{"formula": "SnO2(110) (rutile, fluorinated, F coverage 9.3 nm⁻²)", "case": "reaction Sn* + 4 F* + Al(CH3)3(g) → Sn vacancy + SnF3(CH3)(g) + AlF(CH3)2(g) at a top Sn atom (originally bonded to 5 O and 1 F), periodic surface cell, 1.29 nm² in area", "xc": "ωB97M-V//r2SCAN+rVV10", "remark": "r2SCAN+rVV10 missed its lab check on which materials etch; sensitive to the slab's thickness", "overall reaction energy per atom removed [eV]": 4.07}
{"formula": "free-standing brookite TiO2(001) slab with 10 cation layers", "case": "Miller indices referred to a 9.2 × 5.4 × 5.1 Å cell, clean surface", "xc": "r2SCAN+rVV10", "remark": "not checked against measurements", "effective coordination number in cation layer 1 (counted from the surface, mean of both faces)": 4.2, "effective coordination number in cation layer 2 (counted from the surface, mean of both faces)": 5.1, "effective coordination number in cation layer 3 (counted from the surface, mean of both faces)": 5.7, "effective coordination number in cation layer 4 (counted from the surface, mean of both faces)": 5.8, "effective coordination number in cation layer 5 (counted from the surface, mean of both faces)": 5.8}
{"formula": "Si0.5Ge0.5(100)-(2×1) slab with every dimer atom bonded to a single H", "case": "etch step (*Ge)2(*GeH)SiH + HF(g) → (*Ge)2SiHF + *GeH2 (HF breaking the Si-Ge dimer bond), one Si at the site coordinated before the step to H at 1.49 Å and Ge at 2.38, 2.39 and 2.44 Å, 1.22 nm² simulation cell", "xc": "ωB97M-V//r2SCAN+rVV10", "remark": "r2SCAN+rVV10 missed its lab check on barriers; one random arrangement of the alloy", "activation barrier (from the adsorbed state) [eV]": 1.61, "transition-state energy (relative to the separated reactants) [eV]": 1.40, "reverse barrier [eV]": 2.59, "overall barrier (largest rise from any state to a later one) [eV]": 1.61}
{"formula": "ZnO", "case": "Na incorporated on the Zn sublattice, defect charge of -1", "xc": "DFT-r2SCAN", "displacement of Na from the lattice site [Å]": 0.00}
{"formula": "Al", "sg": "Fm-3m", "case": "(111) cleavage with P replacing Al atoms at the fracture plane, 1 P per 4 primitive in-plane unit cells (planar density 3.63 × 10¹⁴ cm⁻²), electrically neutral cell, fracture plane between layers initially 2.30 Å apart", "xc": "RPBE on rescaled r2SCAN geometries", "remark": "not checked against measurements", "change in the rigid work of separation per P atom (from the pure crystal's) [eV]": -0.27, "peak traction (in rigid separation, estimated at r2SCAN's peak opening) [GPa]": 9.81, "relative change in the peak traction (from the pure crystal's, estimated at r2SCAN's peak opening) [%]": -9.2}
{"formula": "reaction CpH* → (Cp)* + H* on Si-terminated TiSi(210) (axes b < c < a)", "xc": "harmonic transition-state theory on RPBE//rev-vdW-DF2", "remark": "the saddle is mainly another motion than the bond's breaking", "log10 of the backward rate constant in s⁻¹ (300 °C, per site at unit coverages)": 4.3, "log10 of the reaction probability per collision from the gas (300 °C)": -8.9}
{"formula": "adsorbed NH2 species on the N-terminated (10-11) facet of ε-phase TaN", "xc": "RPBE//rev-vdW-DF2", "remark": "the same calculation in rev-vdW-DF2 missed its lab check", "formation energy (against NH3(g) and H2(g)) [eV]": -1.45}
{"formula": "5-atom Au cluster on the bare, p(2×2)-reconstructed Si(100) surface with buckled dimers", "case": "energetically best mounded or standing shape", "xc": "r2SCAN+rVV10", "shortest Au-Au distance within the cluster [Å]": 2.73, "shortest distance to a surface Si atom [Å]": 2.29, "net Bader charge on the cluster [e]": -2.25, "net Hirshfeld spin moment on the cluster [μB]": 0.0, "adhesion energy against the free cluster frozen in this shape (positive if bound) [eV]": 10.23}
{"formula": "m-Hf0.5Zr0.5O2 (space group P21/c) with substitutional Al at 3.12% and Ga at 3.12% of cation sites plus charge-compensating vacancies at 1.56% of O sites", "case": "zero stress, one Hf15Zr15AlGaO63 special quasirandom structure (SQS)", "xc": "DFT (LDA)", "remark": "not checked against measurements", "computed band gap (counting any defect levels) [eV]": 3.66}
{"formula": "In-Ga-Zn oxide (amorphous, 1:2:1 metal atomic ratio)", "case": "Ga atom (with a share of the trapped electrons; neighbours O at 1.89, 1.91 and 1.95 Å; nearest metal In at 2.64 Å; 1.43 Å from the defect) at an O vacancy (charge 0; the missing O was bonded to 1 In and 2 Ga; nearest metals Ga at 1.4 Å, In at 1.7 Å, Ga at 2.9 Å, Zn at 3.3 Å and Ga at 3.4 Å)", "xc": "HSE06 ΔSCF on r2SCAN geometries", "remark": "not checked against measurements; a learned potential made the glass", "core-level Ga 2p binding-energy shift (relative to its element's mean in the defect-free film) [eV]": -0.49}
{"formula": "GaN", "case": "native N interstitial, charge 0, spin 1/2, about Cs symmetry, nucleus: Ga with 4 N at 1.88 to 1.94 Å, 1.88 Å from the atom with the most spin", "xc": "DD-PBE0 on HSE06 geometries", "remark": "the isotropic part lacks core polarization", "isotropic ⁶⁹Ga hyperfine coupling a [MHz]": -72.2, "axial ⁶⁹Ga hyperfine coupling b (A∥ = a + 2b) [MHz]": -1.71}
{"formula": "pristine α-Al2O3(0001)", "case": "Si atom (bonded to 4 F, and to O of the surface) of intact adsorbed SiF4, coverage = 0.73/nm2", "xc": "r2SCAN ΔSCF on r2SCAN+rVV10 geometries", "remark": "its lab check passed, but had no case like this; partly dissociated, with a bond stretched by over 18%; a bond of the surface opens", "core-level Si 2p3/2 binding energy (from the vacuum level of the adsorbate-free surface, calibrated to one measured line) [eV]": 109.96}
{"formula": "loss of one H atom from adsorbed CH3CHCH2 to the Al/Ni-terminated NiAl(110) surface, leaving CH2CHCH2* and H*", "xc": "rev-vdW-DF2", "C-H distance in the transition state (breaking bond) [Å]": 1.64, "magnitude of the transition state's imaginary frequency (rigid slab) [cm-1]": 680, "net Bader charge on the adsorbate in the transition state [e]": -0.42, "zero-point correction to the forward barrier [eV]": -0.20}
{"formula": "perovskite SrHfO3", "case": "(001) film at +2% biaxial strain, space group Pnma", "xc": "DD-PBE0 on r2SCAN+rVV10 geometries", "remark": "not checked against measurements", "computed band gap [eV]": 6.21}
{"formula": "Si27C18O45H54 model of organosilicate glass (SiCOH) with a methyl-to-silicon ratio of 2:3", "case": "reaction Si-CH3 + HCl → Si-Cl + CH4 of one molecule with one Si-CH3 bond, for one representative 1.84 Å Si–C bond, attacked Si coordinated by 3 O and 1 C, leaving C by 3 H and 1 Si, at 107°, 112° and 113° to the breaking bond", "xc": "PBE0-D3(BJ) on r2SCAN+rVV10 geometries", "remark": "the same calculation in r2SCAN+rVV10 missed its lab check on reaction energies; the glass is a bond-switching model", "reaction energy (from the free gas and the empty glass, with the by-product removed to the gas, negative if favourable) [eV]": -1.00}
{"formula": "OSG (SiCOH) with a Si-CH2-Si to Si-O-Si ratio of 1:3 (Si32C16O48H32 cell)", "case": "reaction Si-O + HCl → Si-Cl + H-O of one molecule with one Si-O bond, at the bond giving the lowest saddle point located", "xc": "rev-vdW-DF2 on r2SCAN+rVV10 geometries", "remark": "barely checked against measurements; the glass is a bond-switching model; probably about 0.2 eV too low, to judge by coupled cluster on molecules; the attacked bond doesn't fully break", "activation barrier (from the molecule's lowest state beside the bond) [eV]": 1.26}
{"formula": "gaseous SiMe3(iPr)⁺", "case": "doublet, cation of: isopropyltrimethylsilane", "xc": "ωB97X-D3(BJ)", "Hirshfeld charge on the Si atom [e]": 0.50, "Hirshfeld charge on each methyl ligand [e]": 0.02, "Hirshfeld charge on the isopropyl ligand [e]": 0.43, "Hirshfeld spin population on the Si atom": 0.18, "Hirshfeld spin population on each methyl ligand": 0.03, "Hirshfeld spin population on the isopropyl ligand": 0.71}
{"formula": "thermal ALD of MoSi2 on Si-terminated tetragonal MoSi2(112) from MoO2Br2, then SiHCl3, then H2", "case": "doses: 10 Pa for 2 s then 100 Pa for 10 s then 100 Pa for 10 s, with 5 s purges", "xc": "a mean-field microkinetic model on rev-vdW-DF2 (worse than guessing on published processes)", "remark": "this model missed its lab check; some by-products' volatility is assumed; saturation is unsure, as dense layers rebuild the surface; no growth of MoSi2, with solid SiO2 favoured; that may be false, as this functional puts deposition too far uphill; not yet steady", "net Mo growth per cycle (400 °C) [atoms/nm²]": 0.0083, "net Si growth per cycle (400 °C) [atoms/nm²]": 0.016}
{"formula": "CH3CH2CHC adsorbed on the Al-terminated RuAl(100) surface", "xc": "RPBE//rev-vdW-DF2", "remark": "the same calculation in rev-vdW-DF2 missed its lab check", "formation energy (against CH4(g) and H2(g)) [eV]": 5.12}
{"formula": "the aqueous cleavage of the Si-H bond of Si-H at a corner of a ten-atom cage cut from silicon and capped with H, as on a (111) face (a cluster model of silicon) by F⁻", "case": "3 further explicit waters, etchant at 1 mol/L, associative path", "xc": "ωB97M-V/SMD//B3LYP-D4", "remark": "this method missed its lab check", "electronic energy of the product complex relative to the separated reactants [kJ/mol]": -47.3}
{"formula": "fluorinated monoclinic HfO2(001), with 7.6 bridging F per nm²", "case": "surface Hf atom (bonded to 4 O and 2 F, and to Cl of the adsorbate; 0.9 Å below the adsorbate-free surface's top heavy atom) beside reacted SiMe3Cl (split into C3H9Si (on O) and Cl (on Hf)), coverage 0.95 per nm²", "xc": "r2SCAN+rVV10", "remark": "one of several forms of this termination; the surface is metastable, as it has a lower form; other products may be lower", "shortest bond length Hf-O [Å]": 2.04, "longest bond length Hf-O [Å]": 2.31, "shortest bond length Hf-F [Å]": 2.09, "longest bond length Hf-F [Å]": 2.10, "bond length Hf-Cl (to the adsorbate) [Å]": 2.42}
{"formula": "layered hexagonal AlN doped with 27.1 cat% Sc, held flat", "case": "on a wurtzite-phase (0001) template at -1% epitaxial strain, single quasirandom Al35Sc13N48 supercell", "xc": "DFT-r2SCAN", "remark": "not checked against measurements", "lattice constant a [Å]": 3.199, "lattice constant c [Å]": 4.539}
{"formula": "alpha-quartz SiO2", "case": "Bi incorporated on the Si sublattice, total magnetization (μB): 0 for q = +1, 1 for q = 0", "xc": "HISS", "remark": "such values missed their lab check", "relaxation energy (charge +1, from the geometry of charge 0) [eV]": 1.61, "Huang Rhys factor (charge +1, from the geometry of charge 0)": 72, "effective phonon energy (charge +1, along the +1/0 configuration coordinate) [meV]": 19, "relaxation energy (charge 0, from the geometry of charge +1) [eV]": 1.40, "Huang Rhys factor (charge 0, from the geometry of charge +1)": 53, "effective phonon energy (charge 0, along the +1/0 configuration coordinate) [meV]": 21}
{"formula": "Ru(dmbd)(CO)3 adsorbed on Ru(0001) precovered with 10.1 H per nm²", "case": "1.59 nm² cell, dmbd: 2,3-dimethylbutadiene", "xc": "RPBE//rev-vdW-DF2", "remark": "the same calculation in rev-vdW-DF2 missed its lab check on clean surfaces; the search may have missed a lower arrangement of the layer", "adsorption energy (negative if bound) [eV]": -0.27}
{"formula": "gas-phase reaction VO(NEtMe)3 → VO(NEtMe)2 + NEtMe", "xc": "PBE0-D3(BJ)", "remark": "not checked against measurements", "bond dissociation enthalpy at 298 K [kJ/mol]": 268.2, "reaction entropy at 298 K and 1 bar [J/(mol K)]": 218}
{"formula": "the gas-phase reaction NbCl → Nb + Cl", "xc": "ωB97M-V//PBE0-D3(BJ)", "remark": "not checked against measurements; spin-orbit coupling is treated only roughly", "bond dissociation enthalpy at 298 K [kJ/mol]": 437.1, "Gibbs energy of reaction at 298 K and 1 bar [kJ/mol]": 410, "Gibbs energy of reaction at 500 K and 1 bar [kJ/mol]": 391, "Gibbs energy of reaction at 700 K and 1 bar [kJ/mol]": 371}
{"formula": "h-BN", "case": "interstitial As atom", "xc": "DFT-HSE06", "remark": "a lower state may be missing; the host's gap may be too narrow; this method missed its lab check", "transition level above valence band (-1/-2) [eV]": 4.99, "transition level below conduction band (-1/-2) [eV]": 0.52}
{"formula": "CH3CCHC(CH3)O on the Co/Si-terminated (100) surface of CoSi", "xc": "rev-vdW-DF2", "shortest bond from adsorbate C to surface Si [Å]": 1.88, "shortest bond from adsorbate C to surface Co [Å]": 2.08, "shortest bond from adsorbate O to surface Si [Å]": 1.71, "longest C-C bond length within the adsorbate [Å]": 1.54, "C-O bond length within the adsorbate [Å]": 1.43}
{"formula": "the reaction AlH2(dmap)* → AlH2* + dmap* on Cu(111)", "case": "dmap: 1-dimethylamino-2-propoxide", "xc": "RPBE//rev-vdW-DF2", "remark": "only an estimate, as no saddle converged; further bonds break past the saddle", "activation barrier from the adsorbed reactant [eV]": 2.20, "energy of the transition state relative to the gas-phase reactant [eV]": 1.64}
{"formula": "substitutional fluorine impurity (F_O) in low-density (5.24 g cm⁻³) amorphous InGaZnO4", "case": "on a threefold O site with Ga (1.80, 1.87 Å) and Zn (1.95 Å) neighbors in the defect-free host, Fermi energy at the conduction band edge, with respect to ½F2 and ½O2", "xc": "DFT-r2SCAN", "remark": "a learned potential made the glass; not checked against measurements; one site in one model; the ion has left its site, so it's more like an interstitial near a neutral vacancy", "formation energy (charge -1) [eV]": 0.34}
{"formula": "interstitial oxygen just below the aluminum-terminated (110) surface of Al3Ta", "case": "O coverage 10.0 atoms/nm² (7 per cell), most weakly bound atom at its most stable subsurface site within 2.15 Å of the surface, the rest staying adsorbed", "xc": "rev-vdW-DF2", "remark": "this method missed its lab check on pure metals; metastable, as a structure with another adatom moved lies over 1 eV lower; reference state: metastable, as a structure with one of the layer's atoms under the surface lies lower", "energy relative to O on the surface [eV]": 0.00}
{"formula": "surface reaction cyclo[C(CHCH)CHCHCHCH](ads) → cyclo[C(CHC)CHCHCHCH](ads) + H(ads) on Ir(111)", "xc": "r2SCAN+rVV10//rev-vdW-DF2", "remark": "the same calculation in rev-vdW-DF2 missed its lab check", "activation barrier from the adsorbed reactant [eV]": 0.53}